DFT results

| compound | space group | theory | result |
|---|---|---|---|
| Zr₂CrFe₃ | #194 | DFT (r2SCAN) | theoretical electronic band gap 0.00 eV |
| Sc₂CoPt | #123 | DFT (r2SCAN) | interband ε_2 at 0.5 eV 15; interband ε_2 at 0.75 eV 17; interband ε_2 at 1 eV 16; interband ε_2 at 1.25 eV 14; interband ε_2 at 1.5 eV 14; interband ε_2 at 2 eV 13 |
| YbCoH₄ | #63 | DFT (r2SCAN) | magnetization M 0.17 μB/atom |
| La₂NiGaO₆ | #14 | r²SCAN+U | average spin moment per Ni atom including induced moments 1 Bohr magnetons |
| Rb₂K₃InPb₈ | #166 | DFT (r2SCAN) | in-plane (ab) electron effective mass 0.17 m0; electron m* (∥ c) 1.5 m0 |
| Zr₃SbSe₈ | #166 | r²SCAN+rVV10 | principal component of the electric field gradient at the zirconium site -1.23 ×10²¹ V/m²; η of the EFG at Zr 0.53; absolute value of eQV_zz/h at the zirconium nucleus 5.24 MHz; Zr NQR frequency ν_NQR (highest line) 1.50 MHz; principal component of the electric field gradient at the antimony site -4.80 ×10²¹ V/m²; η of the EFG at Sb 0.01 |
| TiAgZn₄ | #191 | DFT (r2SCAN) | number of 3d electrons per titanium atom in filled states 3.4; Ti 3d-band center vs. E_F (occupied states) -1.47 eV; number of 4d electrons per silver atom in filled states 9.8; Ag 4d-band center vs. E_F (occupied states) -5.15 eV; number of 3d electrons per zinc atom in filled states 10; Zn 3d-band center vs. E_F (occupied states) -7.62 eV |
| MgNiAl₅ | #123 | DFT (r2SCAN) | principal component of the electric field gradient at the magnesium site 0.48 ×10²¹ V/m²; η of the EFG at Mg 0.00; absolute value of eQV_zz/h at the magnesium nucleus 2.33 MHz; Mg NQR frequency ν_NQR (highest line) 0.699 MHz; principal component of the electric field gradient at the nickel site 0.76 ×10²¹ V/m²; η of the EFG at Ni 0.00 |